At the PBE+D3(BJ) level, a free-standing 2D crystal of CaCdH4O4 [P2/m, No. 10] (3L) shows a thickness t measured between outermost atomic centres of 13.69 Å and a mean layer spacing of 4.721 Å.
At the rev-vdW-DF2 level, the Cl(Se) defect (next to 3 Mo) in MoS2Se2Ta [P3m1, No. 156] (substituted fraction x = 1/8) shows a substitution energy of 0.3 eV.
At the PET-OMAD-S (machine-learned potential) level, GaMgRuZr [F-43m, No. 216] shows a lowest Γ-point phonon frequency excluding acoustic modes (imaginary reported as negative) of 117.6 cm^-1.
At the LAK level, a neutral Ba vacancy (site 1 of 2) in Ba3MgNb2O9 [P-3m1] (30-atom cell) shows a calculated maximum gap around the Fermi energy of 2.894 eV and a calculated E_LUMO − E_HOMO of 0.000 eV.